DFT results

Task: estimate the ωB97M-V//ωB97X-D3(BJ) result for the gas-phase dissociative ionization e⁻ + AlH2(hmds) → AlH2 + hmds⁺ (rearranged) + 2 e⁻ (hmds: bis(trimethylsilyl)amido) (remark: not checked against measurements).
Answer: thermochemical threshold energy at 0 K 10.42 eV

Q: What does r2SCAN-D4//ωB97X-D3(BJ) give for the gas-phase ion-pair formation e⁻ + tBuI → tBu⁺ + I⁻ + e⁻ (parent molecule: tert-butyl iodide) (remark: not checked against measurements)?
A: The thermochemical threshold energy at 0 K is 5.85 eV.

Task: estimate the r2SCAN-D4//ωB97X-D3(BJ) result for the gas-phase dissociative ionization e⁻ + GaCl3(CO) → GaCl2(CO)⁺ + Cl + 2 e⁻ (remark: not checked against measurements).
Answer: thermochemical threshold energy at 0 K 11.78 eV

Task: estimate the r2SCAN-D4//ωB97X-D3(BJ) result for the electron-induced dipolar dissociation of gaseous BiI₂ into I⁻ and BiI⁺ (remark: not checked against measurements).
Answer: thermochemical threshold energy at 0 K 6.61 eV

Task: estimate the B2GP-PLYP-D3(BJ)//ωB97X-D3(BJ) result for the gas-phase dissociative electron attachment e⁻ + NHSiMe3 → SiMe3 + NH⁻ (parent molecule: trimethylsilylaminyl radical) (remark: not checked against measurements).
Answer: thermochemical threshold energy at 0 K 3.62 eV

Q: What does B2GP-PLYP-D3(BJ)//ωB97X-D3(BJ) give for the gas-phase dissociative ionization e⁻ + Ga(OiPr) → Ga + OiPr⁺ (rearranged) + 2 e⁻ (remark: not checked against measurements)?
A: The thermochemical threshold energy at 0 K is 9.85 eV.

Q: What does B2GP-PLYP-D3(BJ)//ωB97X-D3(BJ) give for gas-phase dissociative attachment (e + GaH(AsH₃) → AsH₃ + GaH⁻) (remark: not checked against measurements)?
A: The thermochemical threshold energy at 0 K is 0.16 eV.

Task: estimate the r2SCAN-D4//ωB97X-D3(BJ) result for the gas-phase ion-pair formation e⁻ + ZrCp2Cl2 → ZrCp2Cl⁺ + Cl⁻ + e⁻ (remark: not checked against measurements).
Answer: thermochemical threshold energy at 0 K 6.95 eV